We ran HSE06 on the H_i-Ge_Al complex in wurtzite AlN (charge +1, spin 1/2, about Cs symmetry, nucleus: N with 4 Al at 1.89 to 1.93 Å and 1 H at 2.10 Å, 2.1 Å from the atom with the most spin) (remark: this charge is never the stable one) and found that its principal component of A(¹⁴N) with the smallest absolute value is 9.82 MHz, its ¹⁴N principal hyperfine coupling constant (middle by magnitude) is 9.84 MHz, its A(¹⁴N) principal value (largest in magnitude) is 21.2 MHz and its core-polarization contribution to the ¹⁴N isotropic hyperfine coupling constant is -3.38 MHz.

We ran HSE06 on a vanadium-on-silicon substitution in beta-Si3N4 (P63/m) (charge -2, spin 3/2, about Cs symmetry, nucleus: N with 2 Si at 1.66 Å and 1 V at 2.00 Å, 2.0 Å from the atom with the most spin) and found that its principal component of A(¹⁴N) with the smallest absolute value is -3.77 MHz, its ¹⁴N principal hyperfine coupling constant (middle by magnitude) is -3.79 MHz, its A(¹⁴N) principal value (largest in magnitude) is -3.97 MHz and its core-polarization contribution to the ¹⁴N isotropic hyperfine coupling constant is -0.06 MHz.